TiTaCu(100) surface in P4/nmm, d$_{slab}$ = 9.5 Å; r2SCAN+D3(BJ); work function: 3.6 eV
MgNbCo2 in Fm-3m, (110) surface, 10.6 Å film; r²SCAN; density of states within about 0.2 eV of the Fermi level: 0.623 states/eV per atom; spin polarisation near the Fermi level: 23.73 %; largest spin moment on one atom: 1.359 μB
Si$_{3}$Ge$_{2}$C in Cmc2$_{1}$; r²SCAN; shear modulus (Hill average): 88.73 GPa; Young's modulus (Hill average): 212.4 GPa; energy of mixing from SiC and SiGe in the P63mc structure: 175.1 meV/atom; Poisson's ratio (Hill average): 0.197; Vickers hardness (empirical estimate): 13.40 GPa; longitudinal speed of sound in a polycrystal: 7.677 km/s
NbSiSe in P4/nmm, sheet, 1 layer; r2SCAN+D3(BJ); cleavage energy: 0.5 J/m2
SrInClBr$_{2}$(010) surface in P2$_{1}$/m, d$_{slab}$ = 7.1 Å; HSE12+SOC; theoretical band gap: 4.4 eV
NbMo4 in I4/m, (101) surface, 8.6 Å film; rev-vdW-DF2; density of states within about 0.2 eV of the Fermi level: 0.829 states/eV per atom
K$_{2}$NaIrH$_{6}$(110) surface in Fm$\bar{3}$m, d$_{slab}$ = 11.3 Å; HISS; electron affinity: 1.7 eV
ScHfCo2 in P4/mmm, (110) surface, 6.6 Å film; GGA-PBEsol; surface energy: 2.0 J/m2
ZrAg$_{4}$ in C2/m; r²SCAN; lattice constant a: 5.139 Å; lattice constant b: 14.70 Å; lattice constant c: 2.913 Å; density: 9.570 g/cm³; mean distance to the nearest neighbour: 2.886 Å; mean distance from Zr to its 12 nearest neighbours: 2.969 Å
PdNi$_{5}$Te$_{4}$Se$_{4}$ in Imm2; r²SCAN; formation energy: -0.3 eV/atom
CdZn$_{5}$S$_{5}$Se in Cm, neutral vacancy on the sulfur sublattice (site 1 of 5), 36-atom host supercell, chemical potentials taken from the elemental phases; r²SCAN; formation energy: 3.3 eV
Ba$_{3}$Pt$_{4}$Sn$_{4}$ in I$\bar{4}$3m; PET-OMAD-S (machine-learned potential); formation energy: -0.7 eV/atom
BaGa$_{3}$ in P6$_{3}$/mmc; GGA-PBEsol; bulk modulus: 40 GPa
ordered MoAs$_{0.5}$P$_{0.5}$ in Pmc2$_{1}$; HSE06; theoretical band gap: 0.0 eV
Co$_{5}$Pt$_{3}$Pd$_{2}$ in P4/mmm, iron-for-cobalt substitution (next to 4 Co and 8 Pt), dopant: Fe, 4%; GGA-PBEsol; density of states within about 0.4 eV of the Fermi level: 1.191 states/eV per atom; spin polarisation near the Fermi level: -60.58 %; net spin moment of the cell: 56.69 μB; largest spin moment on one atom: 2.952 μB
Ba$_{4}$Au$_{5}$Ge$_{3}$ in Cm, neutral vacancy on the germanium sublattice (next to 3 Au), 36-atom host supercell, chemical potentials taken from the elemental phases; optB88-vdW (remark: doubtful: it includes the strain energy of another functional's geometry); formation energy: 1.5 eV